formula; space group; case; method; remark; result
Ru segregated at the fcc Ir Σ5 (310)[001] symmetric tilt GB; -; replacing Ir, 1.07 solute atoms per nm²; r2SCAN; -; "nearest-neighbour Ru–Ir spacing (minimum) 2.63 Å; Bader charge of the Ru solute 0.42 e; extra boundary-normal displacement of the grains compared with the clean boundary (positive = expansion) -0.01 Å"
single In_N substitution 0.8 Å below the N-terminated (10-11) surface of ε-TaN; -; In moves off-site on relaxation; RPBE on rescaled rev-vdW-DF2 geometries; the same calculation in rev-vdW-DF2 missed its lab check on pure metals; substitution energy of In for N, In from gaseous InH3 minus 3/2 H2, N returned to gaseous NH3 minus 3/2 H2 -0.60 eV
bare Mo(110); -; "C atom (in C8H20N2Si; bonded to 3 H and C; 3.1 Å above the adsorbate-free surface's top heavy atom; one of 2 alike) of reacted SiH2(NEt2)2 (split into C8H21N2Si (on Mo) and H (on Mo)), coverage 0.65 per nm²"; RPBE ΔSCF on r2SCAN+rVV10 geometries; "its lab check passed, but had no case like this; other products may be lower"; C 1s core-level binding energy relative to E_F (calibrated against one experimental peak) 284.67 eV
HfC (hafnium carbide); Fm-3m; B bound to the C vacancy, boron with 6 Hf in its first coordination shell; r2SCAN; rough, from a coarse k-mesh; defect relaxation volume 2.4 Å3
polar orthorhombic (Pca21) HfO2 with uncompensated vacancies on 3.12% of the O sites; -; (001) film at +2% biaxial strain, Hf32O62 cell, uniform polarization reversal with oxygen crossing the cation planes, through Pbcm; r2SCAN+rVV10; -; "volume per cation at the transition state 32.40 Å3; calculated E_g (at the transition state) 1.89 eV"
the reaction Co(iPr-amd)2* → Co(CH3CH(CH2)NC(CH3)NCH(CH3)CH3)(iPr-amd)* + H* on Co/Si-terminated CoSi(100) precovered with 2.6 CH3 per nm²; -; 1.56 nm² cell, iPr-amd: N,N'-diisopropylacetamidinate; harmonic transition-state theory on optB88-vdW//rev-vdW-DF2; "the same calculation in rev-vdW-DF2 missed its lab check on clean surfaces' barriers; a bond is so stretched that an adsorbate may be little more than its pieces; may be too fast, as any rise to the separated fragments isn't counted"; "base-10 logarithm of the forward reaction rate constant in s⁻¹ at 200 °C 1.2; base-10 logarithm of the forward reaction rate constant in s⁻¹ at 300 °C 3.3; base-10 logarithm of the forward reaction rate constant in s⁻¹ at 400 °C 4.8"
the aqueous equilibrium [Au(C2H3N3)(H2O)3]³⁺ ⇌ [Au(C2H3N3)(OH)(H2O)2]²⁺ + H⁺; -; ligand, in any protonation state: 1,2,4-triazole; r2SCAN-D4/SMD//B3LYP-D4 with no outer waters and a literature proton hydration energy; "the same calculation in ωB97M-V/SMD missed its lab check; the method's mean absolute error on like measurements is 4.0 log units"; pKa value at 25 °C -16.9
Ga2O3 with an amorphous structure; -; "metal with the most spin at an O vacancy holding one H (charge 0; with one electron trapped on metals)"; LAK on r2SCAN geometries; "not checked against measurements; a learned potential made the glass; the isotropic part lacks core polarization; such forms are almost never the stable ones; some sites may ionize in a larger cell"; "average ⁶⁹Ga A_iso over 33 sites where that is Ga 3026 MHz; minimum isotropic hyperfine coupling constant of ⁶⁹Ga over 33 sites where that is Ga 1002 MHz; most positive signed A_iso of ⁶⁹Ga among 33 sites where that is Ga 5198 MHz; 1σ spread of ⁶⁹Ga A_iso over 33 sites where that metal is Ga 1223 MHz; isotropic ⁶⁹Ga hyperfine coupling (mean over the 18 sites where it's bonded to 3 O) 3160 MHz"
exchange reaction BH(CH3)2(g) + SiH4(g) → BH2CH3(g) + SiH3CH3(g); -; -; ωB97M-V//ωB97X-D3(BJ); -; "Eckart tunnelling factor κ at 100 °C for the highest TS 1; Eckart tunnelling factor κ at 200 °C for the highest TS 1; Eckart tunnelling factor κ at 300 °C for the highest TS 1; Eckart tunnelling factor κ at 400 °C for the highest TS 1"
isolated slab with 6 metal-atom layers built from bulk ferroelectric Pca21 ZrO2 in the (001) orientation; -; P ∥ c, 1×2 lateral cell, 2 OH⁻ on the positive end and 2 H⁺ on the negative end, 1 Zr replaced by La and 1 O replaced by F per 53 Å² cell, dopants in cation layer 1 counted from the positive face; r2SCAN+rVV10; "not checked against measurements; sensitive to the arrangement of H; the k-mesh can miss a band edge"; "IE (positive polar face) 6.79 eV; ionisation energy at the polarisation's negative face 5.74 eV; electron affinity of the positive polar surface 2.75 eV; depth of the conduction band minimum below the vacuum level of the negative polar face 1.70 eV; calculated E_g (counting any surface states) 4.05 eV"
theta-aluminum oxide; -; Al vacancy (V_Al), Al site with 4 O ligands, mean bond length 1.77 Å, net spin moment 2 μB when the charge is +1 and 3 μB when it is 0; DD-r2SCAN; "the spin is unsure; from an extrapolated curve; such values missed their lab check"; reorganisation energy λ for q = 0, starting at the q = +1 equilibrium geometry 7.10 eV
perovskite (PbTiO3)_8 containing 6 substitutional Zr at Ti positions; -; monoclinic Cc, single special quasirandom structure at zero stress, pseudocubic axes a ≤ b ≤ c; PBEsol; the same calculation in PBEsol on the r2SCAN+rVV10 structure missed its lab check; "aa component of the electronic dielectric tensor 6.55; ε_∞ (E ∥ b) 6.55; high-frequency dielectric constant along c 6.43"